DFT-PBEsol predicts that the band of the antisymmetric N-C stretch of CH3 bonded to N (mixed with the rock of CH3 bonded to N; the lower in wavenumber of 2 such; one mode per cell) at the reacting site before the step O-Hf(C5H5)(NMe2)2* → O-HfH(C5H5)(NMe2)* + MeN=CH2 (earlier: HfCp(NMe2)3 binds at O-H and loses NMe2 as HNMe2) on α-cristobalite SiO₂(101) surface with 4.9 single silanol groups per nm² (1.6 nm² cell) has a mean length of the stretching bonds of 1.463 Å.